DFT results

Sn3Pb3S2Se4 (space group C2) (-0.5% biaxial strain in the (010) plane) was studied in HSE06 hybrid DFT, where its calculated smallest direct gap equals 0.294 eV.
GaAlS2Se (space group Cm) (+1% biaxial strain in the (100) plane) was studied in QSGW, where its calculated smallest direct gap equals 4.049 eV.